Calculated properties

Compound	Space group	Case	Functional	QTAIM charge of Mg in the ground-state configuration [e]	Magnetic moment of Mg in the lowest-energy state [μ_B]	ΔV_rel (ground state) [Å3]	Closest Mg-N contact in the lowest-energy structure [Å]	Closest Mg-W contact in the lowest-energy structure [Å]
ditungsten nitride (W2N)	I41/amd, #141	migration of the magnesium interstitial	DFT-r2SCAN	1.57	0	19.7	2.17	2.25